formula & space group & theory & result \\
\hline
ordered Mg0.5Hg0.5Te & C2/m & PET-MAD-S 1.6 (machine-learned potential) & K0 19 GPa \\
OsOI2 & Immm & r²SCAN+D3(BJ) & average DOS within approximately ±0.2 eV of the Fermi level 0.360 states/eV per atom; Fermi-surface average of vF 5.945 10⁵ m/s \\